| formula | space group | case | functional | remark | result |
|---|---|---|---|---|---|
| TaN | P$\bar{6}$m2 | unsupported 1.78-nm-thick nanosheet with (10$\bar{1}$0) faces, made, 14-atomic-layer slab, asymmetrically terminated, topmost layer Ta | PBEsol on rescaled r2SCAN geometries | not checked against measurements | excess energy over the bulk crystal (0 K) 0.227 eV/atom; excess energy per nominal surface area (0 K) 3.04 J/m² |
| aqueous conversion of [Co(HO2)(H2O)5]²⁺ (octahedral, quintet, ligand bound by 1 O, protonated at O) to [Co(HO2)(H2O)5]²⁺ (octahedral, singlet, ligand bound by 1 O, protonated at O) | - | ligand, in any protonation state: peroxide | ωB97M-V/SMD//B3LYP-D4 with no outer waters | not checked against measurements; a ligand is largely a radical, so the oxidation state is only formal | standard Gibbs energy change at 25 °C 76.1 kJ/mol |
| L12 Al$_3$Sc(111)/L12 Al$_3$Sc(111) interface with 8.1 × 10¹⁴ C atoms/cm² | - | bottom-to-top order, close-packed directions parallel, both leads aligned | r2SCAN | an idealized interface; a lower structure may exist | net Bader charge per area of the C -25.1 e/nm² |
| PbS(1 1 0) surface | Fm$\bar{3}$m | Pb atom 0.02 Å beneath the outermost atom of a slab with a stepped cut, thickness 16.9 Å, in-plane cell 5.98 Å × 8.45 Å | r2SCAN | may depend on the slab's thickness | Bader charge 1.00 e; shortest Pb-S distance 2.726 Å |